Calculations on CuGa3As2Se2 [P-4m2] (pressurized to 1.5 GPa) with LDA (remark: without LO-TO splitting) yield a maximum zone-center phonon frequency (no LO-TO splitting) of 286 cm-1.

With RPA@r2SCAN, we obtain for Ta2NbOs3Rh6 [C2/m] a mixing enthalpy with respect to P4/mmm TaOsRh2 and P4/mmm NbOsRh2 of -22.12 meV atom⁻¹.

With HISS, we obtain for Ge3C [R3m] (uniaxially strained by -2.25% along [11-20]) a density of states within about 0.2 eV of the Fermi energy of 0.057 states/eV per atom.

With GGA-PBEsol, we obtain for ScInZr2O4 [Cmmm] a frequency of the lowest Γ-point optical mode (negative values denote imaginary frequencies) of -111.8 cm-1.

Calculations on BaSr2NiO4 [C2/c] (pressurized to 2.5 GPa) with GGA-PBEsol yield an atomic volume of 15.6 Å³ per atom.

With GGA-PBEsol, we obtain for ordered Sc0.125In0.75Ga0.125N [P3m1] (remark: doubtful: the gap is so narrow that the bands may be inverted) a CBM effective mass of 0.06 m0.

Calculations on YTiCu [P4/nmm] (on the lattice of YScCu) with GGA-PBEsol yield a net spin moment of 0.08 μ_B/atom.

As measured, MgO (rocksalt, Fm-3m) has a band gap of 7.5 eV (direct). Calculations on MgO [P42/mnm] with HSE yield a calculated band gap Eg of 5.12 eV.

With HSE, we obtain for PtAl5 [C2/m] a calculated band gap Eg of 0.00 eV.

With r²SCAN, we obtain for PdNiAgIn2 [P3m1] (pressurized to 12 GPa) an atomic volume of 16.6 Å³ per atom.

With PET-OMAD-S (machine-learned potential), we obtain for ordered KMg0.5Zn0.5As [P-4m2] an atomic volume of 24.8 Å³ per atom.

Calculations on ordered AgPbBr0.5Cl2.5 [Cm] with PET-MAD-S 1.6 (machine-learned potential) yield an E_form of -1.03 eV atom⁻¹.

Calculations on HfCuNiAl [P63mc] with r2SCAN+SOC yield an atomic volume of 14.6 Å³ per atom.

With GGA-PBEsol, we obtain for Co6In2CN [Fm-3m] a mixing enthalpy with respect to Pm-3m Co3InN and Pm-3m Co3InC of 9.161 meV atom⁻¹, a Poisson's ratio from the Hill-averaged bulk and shear moduli of 0.301, a longitudinal wave speed cL in a polycrystal of 6.300 km/s, a transverse wave speed cT in a polycrystalline solid of 3.361 km/s and a θD^el of 504.3 K.

With r2SCAN+rVV10, we obtain for ordered In0.2Ga0.8Sb [I-4] an atomic volume of 29.6 Å³ per atom.

With GGA-PBEsol, we obtain for monoclinic Cu2GeS3 [Cc] (+0.8% uniaxial strain along [001]) an atomic volume of 18.0 Å³ per atom.

With r²SCAN, we obtain for Ir3RhIn4 [Im-3m] an atomic volume of 16.7 Å³ per atom.

With HSEsol, we obtain for K2NbO3F [I4mm] a calculated band gap Eg of 3.00 eV.

With rev-vdW-DF2, we obtain for ordered Hf0.25Zr0.75Se1.5Te0.5 [P3m1] (under biaxial strain of +1.5% in the (0001) plane) a density of states within about 0.4 eV of the Fermi energy of 0.240 states/eV per atom.

With r²SCAN, we obtain for Zr2Ag3 [I4/mmm] an atomic volume of 19.4 Å³ per atom.

With SevenNet-l3i5 (machine-learned potential), we obtain for HgRhF6 [R-3] (remark: without LO-TO splitting) a maximum zone-center phonon frequency (no LO-TO splitting) of 548 cm-1.

Calculations on SrAg2GaSi [I4mm] with r2SCAN+D3(BJ)-ATM yield a density of states within about 0.2 eV of the Fermi energy of 0.351 states/eV per atom, a direction-averaged Drude plasma frequency of 5.517 eV, an in-plane Drude plasma frequency of 4.790 eV, an ωp ∥ c of 6.739 eV, a direction-averaged ρλ of 14.35 10⁻¹⁶ Ω m² and a ρ0λ within the basal plane of 17.29 10⁻¹⁶ Ω m².

With r2SCANh, we obtain for Au2ZnGeS4 [I-42m] (on the lattice of Ag2ZnGeS4) a calculated minimum direct band gap of 0.656 eV.

With HSE, we obtain for Mg3HgS4 [P-43m] (at 2 GPa) a calculated band gap Eg of 3.10 eV.